Calculated properties

[DFT (PBE)] CrAs (chromium arsenide) in No. 194: D_calc = 6.496 g/cm3, average nearest-neighbor distance ⟨d_NN⟩ = 2.533 Å, cell parameter a = 3.649 Å, cell parameter along the c axis = 5.628 Å, average nearest-neighbor distance at the 8-coordinate Cr site = 2.603 Å; vs observed: CrAs (B31 (MnP type), Pnma): density = 6.81 g/cm³
[DFT (PBEsol)] Sr2SbNbO6 in No. 87: D_calc = 5.720 g/cm3, average nearest-neighbor distance ⟨d_NN⟩ = 2.129 Å, cell parameter a = 5.781 Å, cell parameter along the c axis = 8.440 Å, average nearest-neighbor distance at the 6-coordinate Sb site = 2.250 Å
[DFT (r2SCAN)] Nb3Ru3SnGeSi2 in No. 6: D_calc = 8.048 g/cm3, average nearest-neighbor distance ⟨d_NN⟩ = 2.473 Å, cell parameter a = 6.105 Å, b-axis lattice constant = 3.746 Å, cell parameter along the c axis = 7.494 Å, conventional unit cell angle β = 93.16 deg
[r2SCAN+rVV10] PbBeS2 in No. 156: D_calc = 5.205 g/cm3, average nearest-neighbor distance ⟨d_NN⟩ = 2.307 Å, cell parameter a = 3.625 Å, cell parameter along the c axis = 7.857 Å, average nearest-neighbor distance at the 4-coordinate Be site = 2.180 Å